First-principles data

Compound & Symmetry & System & experiment & Functional & Result \\
\hline
Mg$_3$ZnO$_4$ & Pmmm, #47 & In dopant on a Mg site (In$_{Mg}$) (site 1 of 2), with 16.7% indium & - & mBJ & calculated widest gap near the Fermi level 3.005 eV; calculated gap between filled and empty levels 0.000 eV \\
lanthanum copper oxysulfide & P4/nmm, #129 & neutral vacant La site (Va$_{La}$), +1% biaxial strain in the (001) plane, 32-atom supercell & undoped LaCuOS (ZrCuSiAs type, P4/nmm): band gap 3.1 eV (direct) & DFT-PBEsol & calculated widest gap near the Fermi level 1.973 eV; calculated gap between filled and empty levels 0.000 eV \\
Mo$_4$SSe$_7$ & P3m1, #156 & neutral vacant Se site (Va$_{Se}$) (site 1 of 7), simulation box of 36 atoms & - & HSE06@PBE & calculated widest gap near the Fermi level 0.858 eV; calculated gap between filled and empty levels 0.858 eV \\
YLuF6 & P2/m & neutral F vacancy (next to 3 F, 2 Lu and 1 Y), 32-atom cell & - & HSE06@PBE & calculated widest gap near the Fermi level 7.473 eV; calculated gap between filled and empty levels 1.558 eV; net spin moment of the cell 1 μB; largest spin moment on one atom 0.100 μB \\
InAlPAs & P3m1, #156 & neutral Al-on-In antisite defect (Al$_{In}$) (site 3 of 3), simulation box of 36 atoms & - & HSE06@PBE & calculated widest gap near the Fermi level 1.683 eV; calculated gap between filled and empty levels 1.683 eV \\
LaYNb$_2$O$_8$ & C2, #5 & neutral vacant O site (Va$_{O}$) (site 1 of 4), simulation box of 24 atoms & - & DFT (r2SCAN) & calculated widest gap near the Fermi level 2.802 eV; calculated gap between filled and empty levels 1.173 eV \\
MgZnO$_2$ & Pmn2$_1$, #31 & Cu dopant on a Zn site (Cu$_{Zn}$), 1/8 substitution & Mg0.5Zn0.5O (alloy): band gap 4.5 eV (film, metastable solid solution) & vdW-DF-C09 & calculated widest gap near the Fermi level 1.155 eV; calculated gap between filled and empty levels 0.000 eV \\
Zr$_3$Hf$_3$N$_8$ & Imm2, #44 & neutral Hf interstitial (Hf$_{i}$), simulation box of 28 atoms & - & DFT-PBEsol & calculated widest gap near the Fermi level 0.649 eV; calculated gap between filled and empty levels 0.000 eV \\